First-principles data

Within PBEsol+DMFT, CoPt4Zn (space group P4/mmm) is found to have a largest long-lived d-shell local moment in the paramagnetic state of 1.431 μB, an instantaneous d-shell moment (maximum over sites) of 1.838 μB and a quasiparticle mass enhancement of 2.436.